Calculated properties

Within DFT-r2SCAN, neutral antisite S on the Se sublattice in tetragonal Cd2SSe in #115 (vs. pure elements, 32 atoms/cell) is found to have a formation energy of -0.13 eV.

As substituting for S (site 1 of 5) in a sheet of Hf2Zr3S10 (with 5% arsenic) was studied in r²SCAN+D3(BJ) (remark: doubtful), where its net spin moment of the cell equals 0.333 μB and its largest spin moment on one atom equals 0.090 μB.

A nanosheet of rhombohedral ZnSnBr6 in #146 (2L) was studied in PBE+D3(BJ), where its electron affinity equals 5.13 eV.

Within DFT-r2SCAN, hexagonal Ge3Si(10-10) surface in #186 (H-terminated 13.9 Å slab) is found to have an ionization energy of 4.52 eV.

Within DFT-PBE, tetragonal TiCuAl2(110) surface in #123 (slab thickness = 8.1 Å) is found to have a density of states within about 0.2 eV of the Fermi level of 0.579 states/eV per atom.

cubic CuNi11Al4 in #221 was studied in DFT (LDA) (remark: doubtful: it includes the strain energy of another functional's geometry), where its energy of mixing from Cu3Al and Ni3Al in the Fm-3m structure equals -18.33 meV/atom.

Within PBE+D3(BJ), Hf2ZrS4Se2 in C2/m is found to have a bulk modulus of 38 GPa.

Te substituting for Se in Ag2Se in P212121 (1 in 8) was studied in SevenNet-0 (machine-learned potential), where its substitution energy equals 0.04 eV.

A nanosheet of monoclinic BiSbSeTe2 in #12 (2L) was studied in HSE06@PBE, where its computed smallest direct gap equals 0.748 eV.

Within DFT-PBEsol, tetragonal Ni2Cu3 in #139 is found to have a formation energy of 0.02 eV per atom.

Within GFN1-xTB (tight binding), rhombohedral InGa3SbP3 in #160 is found to have a bulk modulus of 69 GPa.

Within rVV10, cubic Pt(001) surface in #225 (slab thickness = 13.9 Å) (remark: doubtful: it includes the strain energy of another functional's geometry) is found to have a surface energy of 2.06 J/m². Experimentally, Pt (Fm-3m) has a mean surface energy of 2.28 J/m² (solid at melting point).